Calculations on AsH3 adsorbed on hydroxylated monoclinic ZrO2(-111) with 4.5 × 10¹⁴ bridging OH per cm² (0.75 intact molecules per nm²) with r2SCAN+rVV10 yield a shortest bond from adsorbate As to surface Zr of 3.09 Å and a largest change in As-H bond length on adsorption of -0.010 Å.